{"compound": "dissociation of adsorbed CH₃C(C)C(CH₂)CH₂ into adsorbed CH₃C(C)C(CH)CH₂ and H on Ru(101̄5)", "method": "harmonic transition-state theory on RPBE//rev-vdW-DF2", "log10 of the rate constant of the forward reaction in s⁻¹ at 200 °C": 3.1, "log10 of the rate constant of the forward reaction in s⁻¹ at 300 °C": 4.8, "log10 of the rate constant of the forward reaction in s⁻¹ at 400 °C": 6.1, "log10 of the backward rate constant in site⁻¹ s⁻¹ at 300 °C and unit coverages": 5.8}